Simulation summary

When tetragonal intermetallic BaPtGaSn2 (I4mm) is calculated with GGA-PBEsol, the density of states within about 0.2 eV of the Fermi level is 0.343 states/eV per atom, the shear modulus (Hill average) is 34.89 GPa, the Young's modulus (Hill average) is 89.77 GPa, the elastic constant C11 is 117.8 GPa, the elastic constant C12 is 34.17 GPa and the elastic constant C13 is 53.46 GPa.